First-principles data

AlP0.75Sb0.25/Si0.125Ge0.875 heterojunction grown on Ge(110) by HSE06+SOC -> valence-band offset (AlP0.75Sb0.25 minus Si0.125Ge0.875) -0.971 eV, theoretical E_g(AlP0.75Sb0.25) 1.540 eV, theoretical E_g(Si0.125Ge0.875) 0.767 eV
Al0.625Ga0.375N/Al0.0625Ga0.9375N heterojunction grown on Al0.0625Ga0.9375N(0001) by HSE06+SOC (remark: this method failed a lab check: barrier for holes) -> valence-band offset (Al0.625Ga0.375N minus Al0.0625Ga0.9375N) -0.327 eV
SrSn0.25Ti0.75O3/potassium tantalate heterojunction grown on KTaO3(001) by a dielectric-dependent hybrid+SOC -> valence-band offset (SrSn0.25Ti0.75O3 minus KTaO3) 0.150 eV, theoretical E_g(SrSn0.25Ti0.75O3) 3.736 eV, theoretical E_g(KTaO3) 3.775 eV
ZnS0.75Se0.25/Al0.5Ga0.5P on GaP(110) by HSE06+SOC -> valence-band offset (ZnS0.75Se0.25 minus Al0.5Ga0.5P) -0.633 eV, theoretical E_g(ZnS0.75Se0.25) 3.009 eV, theoretical E_g(Al0.5Ga0.5P) 2.200 eV
La0.5Y0.5ScO3/potassium niobate heterojunction grown on SrTiO3(001) by a dielectric-dependent hybrid+SOC -> valence-band offset (La0.5Y0.5ScO3 minus KNbO3) 0.073 eV, theoretical E_g(La0.5Y0.5ScO3) 6.366 eV, theoretical E_g(KNbO3) 2.983 eV
PbZr0.75Hf0.25O3/Sr0.5Pb0.5TiO3 heterojunction grown on NdScO3(001) by a dielectric-dependent hybrid+SOC -> valence-band offset (PbZr0.75Hf0.25O3 minus Sr0.5Pb0.5TiO3) -0.109 eV, theoretical E_g(PbZr0.75Hf0.25O3) 2.882 eV, theoretical E_g(Sr0.5Pb0.5TiO3) 2.633 eV
β-Ga2O3/β-Al0.5In0.25Ga1.25O3 heterojunction grown on β-Ga2O3(010) by a dielectric-dependent hybrid+SOC (remark: this method failed a lab check: barrier for holes) -> valence-band offset (β-Ga2O3 minus β-Al0.5In0.25Ga1.25O3) -0.099 eV
Al0.25Ga0.75N/Al0.5Ga0.5N heterojunction grown on Al0.25Ga0.75N(0001) by HSE06+SOC (remark: this method failed a lab check: barrier for holes) -> valence-band offset (Al0.25Ga0.75N minus Al0.5Ga0.5N) 0.175 eV
gallium nitride/In0.0625Al0.8125Ga0.125N heterojunction grown on GaN(0001) by HSE06+SOC (remark: this method failed a lab check: barrier for holes) -> valence-band offset (GaN minus In0.0625Al0.8125Ga0.125N) 0.462 eV
In0.0625Al0.8125Ga0.125N/aluminum nitride heterojunction grown on AlN(0001) by HSE06+SOC (remark: this method failed a lab check: barrier for holes) -> valence-band offset (In0.0625Al0.8125Ga0.125N minus AlN) 0.238 eV
germanium/In0.1875Ga0.8125As0.6875P0.3125 heterojunction grown on Ge(110) by HSE06+SOC -> valence-band offset (Ge minus In0.1875Ga0.8125As0.6875P0.3125) 0.659 eV, theoretical E_g(Ge) 0.716 eV, theoretical E_g(In0.1875Ga0.8125As0.6875P0.3125) 1.386 eV
YAl0.5Lu0.5O3/potassium niobate heterojunction grown on KNbO3(001) by a dielectric-dependent hybrid+SOC -> valence-band offset (YAl0.5Lu0.5O3 minus KNbO3) -0.128 eV, theoretical E_g(YAl0.5Lu0.5O3) 6.765 eV, theoretical E_g(KNbO3) 2.889 eV
β-Al1.25In0.5Ga0.25O3/β-Ga2O3 heterojunction grown on β-Al1.25In0.5Ga0.25O3(001) by a dielectric-dependent hybrid+SOC (remark: this method failed a lab check: barrier for holes) -> valence-band offset (β-Al1.25In0.5Ga0.25O3 minus β-Ga2O3) -0.176 eV
BiScO3/LaAl0.25Sc0.75O3 on GdScO3(001) by a dielectric-dependent hybrid+SOC -> valence-band offset (BiScO3 minus LaAl0.25Sc0.75O3) 0.904 eV, theoretical E_g(BiScO3) 3.573 eV, theoretical E_g(LaAl0.25Sc0.75O3) 6.298 eV
Sr0.5Pb0.5HfO3/KTa0.75Sb0.25O3 heterojunction grown on KTaO3(001) by a dielectric-dependent hybrid+SOC -> valence-band offset (Sr0.5Pb0.5HfO3 minus KTa0.75Sb0.25O3) 1.238 eV, theoretical E_g(Sr0.5Pb0.5HfO3) 3.877 eV, theoretical E_g(KTa0.75Sb0.25O3) 4.103 eV
aluminum nitride/Al0.5Ga0.5N heterojunction grown on AlN(0001) by HSE06+SOC (remark: this method failed a lab check: barrier for holes) -> valence-band offset (AlN minus Al0.5Ga0.5N) -0.447 eV
β-Al1.5In0.5O3/β-AlGaO3 heterojunction grown on β-Ga2O3(010) by a dielectric-dependent hybrid+SOC (remark: this method failed a lab check: barrier for holes) -> valence-band offset (β-Al1.5In0.5O3 minus β-AlGaO3) -0.233 eV
In0.0625Al0.5Ga0.4375Sb/Hg0.3125Cd0.6875S0.3125Se0.6875 heterojunction grown on InAs(110) by HSE06+SOC -> valence-band offset (In0.0625Al0.5Ga0.4375Sb minus Hg0.3125Cd0.6875S0.3125Se0.6875) 1.128 eV, theoretical E_g(In0.0625Al0.5Ga0.4375Sb) 1.061 eV, theoretical E_g(Hg0.3125Cd0.6875S0.3125Se0.6875) 0.950 eV
Hg0.5Zn0.5S/germanium heterojunction grown on GaAs(110) by HSE06+SOC -> valence-band offset (Hg0.5Zn0.5S minus Ge) -1.490 eV, theoretical E_g(Hg0.5Zn0.5S) 1.574 eV, theoretical E_g(Ge) 0.711 eV
Al0.25Ga0.75P0.3125Sb0.6875/indium phosphide heterojunction grown on InP(001) by HSE06+SOC -> valence-band offset (Al0.25Ga0.75P0.3125Sb0.6875 minus InP) 0.836 eV, theoretical E_g(InP) 1.384 eV
β-AlIn0.5Ga0.5O3/β-Al0.25In0.25Ga1.5O3 heterojunction grown on β-Ga2O3(010) by a dielectric-dependent hybrid+SOC (remark: this method failed a lab check: barrier for holes) -> valence-band offset (β-AlIn0.5Ga0.5O3 minus β-Al0.25In0.25Ga1.5O3) -0.078 eV
AlN/Al0.6875Ga0.3125N on AlN(0001) by HSE06+SOC (remark: this method failed a lab check: barrier for holes) -> valence-band offset (AlN minus Al0.6875Ga0.3125N) -0.277 eV
germanium/MgS0.6875Se0.3125 heterojunction grown on Ge(110) by HSE06+SOC -> valence-band offset (Ge minus MgS0.6875Se0.3125) 2.837 eV, theoretical E_g(Ge) 0.716 eV, theoretical E_g(MgS0.6875Se0.3125) 3.992 eV
strontium stannate/Ba0.5Pb0.5Zr0.25Ti0.75O3 heterojunction grown on Ba0.5Pb0.5Zr0.25Ti0.75O3(001) by a dielectric-dependent hybrid+SOC -> valence-band offset (SrSnO3 minus Ba0.5Pb0.5Zr0.25Ti0.75O3) -1.295 eV, theoretical E_g(SrSnO3) 4.421 eV, theoretical E_g(Ba0.5Pb0.5Zr0.25Ti0.75O3) 2.751 eV
β-Al0.75Ga1.25O3/β-Al0.5Ga1.5O3 on β-Al0.75Ga1.25O3(001) by a dielectric-dependent hybrid+SOC (remark: this method failed a lab check: barrier for holes) -> valence-band offset (β-Al0.75Ga1.25O3 minus β-Al0.5Ga1.5O3) -0.089 eV
K0.5Na0.5TaO3/Sr0.5Pb0.5Zr0.5Ti0.5O3 on PbTiO3(001) by a dielectric-dependent hybrid+SOC -> valence-band offset (K0.5Na0.5TaO3 minus Sr0.5Pb0.5Zr0.5Ti0.5O3) -1.218 eV, theoretical E_g(K0.5Na0.5TaO3) 3.955 eV, theoretical E_g(Sr0.5Pb0.5Zr0.5Ti0.5O3) 3.287 eV
Cd0.875Mg0.125Se/indium arsenide heterojunction grown on InAs(110) by HSE06+SOC -> valence-band offset (Cd0.875Mg0.125Se minus InAs) -0.888 eV, theoretical E_g(Cd0.875Mg0.125Se) 1.615 eV, theoretical E_g(InAs) 0.300 eV
La0.5Bi0.5ScO3/Sr0.5Pb0.5SnO3 heterojunction grown on Sr0.5Pb0.5SnO3(001) by a dielectric-dependent hybrid+SOC -> valence-band offset (La0.5Bi0.5ScO3 minus Sr0.5Pb0.5SnO3) 0.248 eV, theoretical E_g(La0.5Bi0.5ScO3) 3.847 eV, theoretical E_g(Sr0.5Pb0.5SnO3) 3.290 eV
AlAs0.875Sb0.125/Si0.03125Ge0.96875 heterojunction grown on Ge(110) by HSE06+SOC -> valence-band offset (AlAs0.875Sb0.125 minus Si0.03125Ge0.96875) -0.941 eV, theoretical E_g(AlAs0.875Sb0.125) 1.596 eV, theoretical E_g(Si0.03125Ge0.96875) 0.724 eV
gallium nitride/In0.0625Al0.3125Ga0.625N heterojunction grown on GaN(0001) by HSE06+SOC (remark: this method failed a lab check: barrier for holes) -> valence-band offset (GaN minus In0.0625Al0.3125Ga0.625N) 0.076 eV
strontium zirconate/Ba0.5Sr0.5Zr0.25Hf0.75O3 heterojunction grown on SrZrO3(001) by a dielectric-dependent hybrid+SOC -> valence-band offset (SrZrO3 minus Ba0.5Sr0.5Zr0.25Hf0.75O3) -0.050 eV, theoretical E_g(SrZrO3) 5.925 eV, theoretical E_g(Ba0.5Sr0.5Zr0.25Hf0.75O3) 5.857 eV
β-AlIn0.5Ga0.5O3/β-Al0.25Ga1.75O3 on β-Al0.25Ga1.75O3(−201) by a dielectric-dependent hybrid+SOC (remark: this method failed a lab check: barrier for holes) -> valence-band offset (β-AlIn0.5Ga0.5O3 minus β-Al0.25Ga1.75O3) 0.275 eV